Computed values

Within HSE06 on r²SCAN geometries, the recoil ejection of C from the surface of 4H-polytype SiC(0001) with a full layer of H, one on each top Si atom (primary knock-on atom C, 2.10 Å deeper than the outermost atom, 4 C–Si bonds to the slab, directed along the normal toward vacuum, 0.98 nm² cell, 0 K) (remark: not checked against measurements) is found to have an unrelaxed binding energy of C (cost of removal as a neutral atom, all atoms fixed) of 13.40 eV. The recoil ejection of NH2 from the surface of AlN(0001), with NH2 on three in four of the top Al atoms and NH3 on the rest (kick along the outward normal to the group NH2 as a whole, which has 1 N-Al bond to the surface and whose N lies 0.57 Å below the highest atom, 1.00 nm² cell at 0 K) was studied in PBEsol on r²SCAN geometries (remark: not checked against measurements), where its E_removal (neutral NH₂ to infinite separation, unrelaxed) equals 4.83 eV. The recoil ejection of HfF from the surface of reconstructed F-terminated a-HfO₂ surface (collective outward-normal kick to HfF, 2 Hf-O and 3 Hf-F surface bonds, Hf 1.90 Å below the highest atom, 1.19 nm² cell, 0 K) was studied in DFT (r2SCAN) (remark: not checked against measurements; a learned potential made the glass), where its E_removal (neutral HfF to infinite separation, unrelaxed) equals 20.04 eV. Within RPBE on r²SCAN geometries, the recoil ejection of WCl2 from the surface of clean W(110) surface after addition of 4.7 Cl/nm² (kick along the outward normal to the group WCl2 as a whole with ligands that it shared with its neighbours, which has 10 W-W and 4 Cl-W bonds to the surface and whose W lies 1.83 Å below the highest atom, 0.85 nm² cell at 0 K) (remark: the same calculation in r2SCAN missed its lab check on differences between elements' cohesive energies) is found to have an E_removal (neutral WCl₂ to infinite separation, unrelaxed) of 10.54 eV. The recoil ejection of SiF3 from the surface of Si(110), with one H on each top Si atom, then modified (added HF: 4.8 per nm²) (kick along the outward normal to the group SiF3 as a whole, which has 1 Si-Si bond to the surface and whose Si lies 1.43 Å below the highest atom, 1.25 nm² cell at 0 K) was studied in RPBE on r²SCAN geometries (remark: the same calculation in r2SCAN missed its lab check on differences between elements' cohesive energies), where its E_removal (neutral SiF₃ to infinite separation, unrelaxed) equals 2.70 eV. The recoil ejection of CuH from the surface of clean Cu(111) surface after addition of 1.5 H/nm² (kick along the outward normal to the group CuH as a whole with ligands that it shared with its neighbours, which has 9 Cu-Cu and 2 H-Cu bonds to the surface and whose Cu lies 0.96 Å below the highest atom, 0.66 nm² cell at 0 K) was studied in DFT (r2SCAN) (remark: this method missed its lab check on differences between elements' cohesive energies), where its E_removal (neutral CuH to infinite separation, unrelaxed) equals 4.83 eV. Within DFT (r2SCAN), the recoil ejection of Ge from the surface of initially bare Ge(100), with buckled dimers (p(2×2)), then modified (added O: 1.6 per nm²) (kick along the outward normal to the Ge atom, which has 3 Ge-Ge and 2 Ge-O bonds to the surface and lies 0.82 Å below the highest atom, 1.28 nm² cell at 0 K) (remark: this method missed its lab check on differences between elements' cohesive energies) is found to have an unrelaxed binding energy of Ge (cost of removal as a neutral atom, all atoms fixed) of 7.84 eV. Within r²SCAN+rVV10 on r²SCAN geometries, the recoil ejection of F from the surface of initially bare Mo(100), then modified (added F: 5.1 per nm²) (kick along the outward normal to the F atom, which has 2 F-Mo bonds to the surface and is outermost, 0.79 nm² cell at 0 K) (remark: the same calculation in r2SCAN missed its lab check on differences between elements' cohesive energies; r2SCAN probably overstates the slab's magnetism) is found to have an unrelaxed binding energy of F (cost of removal as a neutral atom, all atoms fixed) of 5.77 eV. The recoil ejection of Ga from the surface of GaN(0001) with 0.75 ML Cl (three per four top-layer Ga atoms) (Ga launched straight out along the surface normal, 3×Ga-N + 2×Ga-Cl bonds, 2.12 Å under the highest atom, A = 1.05 nm², T = 0 K) was studied in HSE06 on r²SCAN geometries (remark: not checked against measurements), where its unrelaxed binding energy of Ga (cost of removal as a neutral atom, all atoms fixed) equals 10.26 eV. The recoil ejection of H from the surface of monolayer of MoS2, then modified (added H: 1.4 per nm²) (kick along the outward normal to the H atom, which has 1 H-S bond to the surface and is outermost, 1.40 nm² cell at 0 K) was studied in r²SCAN+rVV10 on r²SCAN geometries (remark: not checked against measurements), where its unrelaxed binding energy of H (cost of removal as a neutral atom, all atoms fixed) equals 1.18 eV. The recoil ejection of AlCl from the surface of initially bare α-Al2O3(0001), then modified (O replaced by 2 Cl: 2.9 per nm²) (kick along the outward normal to the group fragment of 1 Al and 1 Cl as a whole with ligands that it shared with its neighbours, which has 3 Al-O and 1 Cl-Al bonds to the surface and whose Al lies 2.31 Å below the highest atom, 1.37 nm² cell at 0 K) was studied in RPBE on r²SCAN geometries (remark: not checked against measurements), where its frozen-atom removal energy (to take neutral fragment of 1 Al and 1 Cl far away with every atom frozen) equals 10.28 eV. The recoil ejection of H from the surface of β-Si₃N₄(0001) with 6.0 Si–H bonds and 6.0 NH groups per nm² (H knocked outward at 0° to the surface normal, starting 0.37 Å below the highest atom, 1 H-N bond to the substrate, 1.50 nm² supercell at 0 K) was studied in PBEsol on r²SCAN geometries (remark: not checked against measurements), where its unrelaxed binding energy of H (cost of removal as a neutral atom, all atoms fixed) equals 4.96 eV. Within PBEsol on r²SCAN geometries, the recoil ejection of TiCl3 from the surface of Cl/TiN(100) at a coverage of 16.8 atoms/nm² on the initially bare surface (TiCl₃ launched as a whole along the outward normal, its Ti having 3 bonds to surface Cl and lying 1.69 Å below the outermost atom, 0.71 nm² surface cell, T = 0 K) (remark: not checked against measurements) is found to have an E_removal (neutral TiCl₃ to infinite separation, unrelaxed) of 3.08 eV. The recoil ejection of H from the surface of Si₀.₅Ge₀.₅(100)-2×1 passivated with one hydrogen atom per dimer atom (θ = 25° from the outward normal, φ random over open azimuths, highest atom H bound to the surface by 1 H-Ge bond, 1.22 nm² cell, T = 0 K) was studied in r²SCAN+rVV10 on r²SCAN geometries (remark: not checked against measurements), where its unrelaxed binding energy of H (cost of removal as a neutral atom, all atoms fixed) equals 3.18 eV.